Calculated properties

| crystal | functional | remark | result |
|---|---|---|---|
| GaAs grown at 900 °C with anion share 0.65, incorporating 45% AlAs and 10^19.5 beryllium atoms per cm³ | Our DFT code (r2SCAN) | - | log10 p (cm^-3) 19.50; acceptor depth 0.0371 eV; chemical potential excess over saturation -0.487 eV |
| gallium-doped germanium grown at 900 °C with a dopant concentration of 10^20.25 cm⁻³ | HSE (25% exact exchange in Si, 33% in Ge) defect energies with mass action | - | log10 p (cm^-3) 20.25 |
| crystal of BP grown at anion share 0 and a temperature of 900 °C, with beryllium doping of 10^18.8 per cm³ | VASP (PBEsol with hybrid band edges) | - | log10 p (cm^-3) 18.52; log₁₀ of the solute saturation concentration in cm⁻³ 18.35; chemical potential excess over saturation 0.205 eV |
| crystal of GaAs with magnesium doping of 10^17.6 per cm³, thermally annealed at 550 °C following 580 °C growth at anion share 0.5 under hydrogen at 10^−1 bar | VASP (PBEsol with hybrid band edges) | - | log10 p (cm^-3) 17.55; acceptor depth 0.0203 eV; decimal logarithm of the compensation charge density in cm⁻³ 13.65; chemical potential excess over saturation -0.0712 eV |
| SnS, doped with 10^20.1 cm⁻³ Na, grown at 420 °C with anion share 1 | VASP (PBEsol with hybrid band edges) | - | log10 p (cm^-3) 20.10; decimal logarithm of the compensation charge density in cm⁻³ 15.1; log₁₀ of the solute saturation concentration in cm⁻³ 20.05; chemical potential excess over saturation 0.0175 eV |
| crystal of ZnSe grown at anion share 1 and a temperature of 720 °C, with lithium doping of 10^17.5 per cm³ | Our DFT code (r2SCAN) | - | log10 p (cm^-3) 17.42; acceptor depth 0.0820 eV; decimal logarithm of the compensation charge density in cm⁻³ 13.33; chemical potential excess over saturation -0.877 eV |
| gallium-doped silicon grown at 750 °C with a dopant concentration of 10^20.3 cm⁻³ | VASP (PBEsol) | - | log10 p (cm^-3) 20.30; acceptor depth 0.0362 eV; decimal logarithm of the compensation charge density in cm⁻³ 14.37; chemical potential excess over saturation 0.261 eV |
| WS2, doped with 10^20.65 cm⁻³ Nb, grown at 1100 °C with anion share 0.7 | HSE06 defect energies in mass action | - | log10 p (cm^-3) 20.65; chemical potential excess over saturation 0.0396 eV |
| crystal of SnO grown at anion share 1 and a temperature of 400 °C, with thallium doping of 10^18.72 per cm³ | VASP (PBEsol with hybrid band edges) | - | log10 p (cm^-3) 18.61; decimal logarithm of the compensation charge density in cm⁻³ 12.68; chemical potential excess over saturation -0.0276 eV |
| 4H polytype of SiC containing 10^17.65 Al dopant atoms/cm³ after 2050 °C growth in a 10^−1 bar hydrogen ambient with anion share 1 followed by annealing at 2050 °C | VASP (PBEsol with hybrid band edges) | hydrogen from H2 or its compound with the anion, whichever gives it the lower chemical potential | log10 p (cm^-3) 15.64; decimal logarithm of the compensation charge density in cm⁻³ 14.5; chemical potential excess over saturation -1.77 eV |
| GaSe:Cd,Te ([Cd] = 10^17.3 cm⁻³, [Te] = 10^19.5 cm⁻³) grown at 900 °C with anion share 0.75 | VASP (PBEsol with hybrid band edges) | - | log10 p (cm^-3) 15.48; decimal logarithm of the compensation charge density in cm⁻³ 17.19; log₁₀ of the solute saturation concentration in cm⁻³ 18.36; chemical potential excess over saturation -0.444 eV |
| crystal of GaAs grown at anion share 0.9 and a temperature of 695 °C, with zinc doping of 10^19.8 per cm³ | Our DFT code (r2SCAN) | - | log10 p (cm^-3) 19.80; acceptor depth 0.0222 eV; chemical potential excess over saturation -0.209 eV |
| crystal of GaAs grown at anion share 0.5 and a temperature of 600 °C, with beryllium doping of 10^18.2 per cm³ | VASP (PBEsol with hybrid band edges) | - | log10 p (cm^-3) 18.20; acceptor depth 0.0202 eV; decimal logarithm of the compensation charge density in cm⁻³ 13.13; chemical potential excess over saturation -0.476 eV |
| crystal of BP grown at anion share 1 and a temperature of 1100 °C, with beryllium doping of 10^17.4 per cm³ | HSE (25% exact exchange, 33% in cubic BN) defect energies in mass action | - | log10 p (cm^-3) 17.27; log₁₀ of the solute saturation concentration in cm⁻³ 17.99; chemical potential excess over saturation -0.231 eV |
| crystal of AlAs grown at anion share 1 and a temperature of 400 °C, with cadmium doping of 10^19 per cm³ | Our DFT code (r2SCAN) | - | log10 p (cm^-3) 18.33; log₁₀ of the solute saturation concentration in cm⁻³ 17.02; chemical potential excess over saturation 0.475 eV |
| GaAs with 20% GaP, doped with 10^17.23 cm⁻³ Be, grown at 650 °C with anion share 0.57 and 10^−1 bar of hydrogen, annealed at 550 °C | HSE (33% exact exchange) defect energies in mass action | - | log10 p (cm^-3) 17.20; decimal logarithm of the compensation charge density in cm⁻³ 12.04; chemical potential excess over saturation -0.813 eV |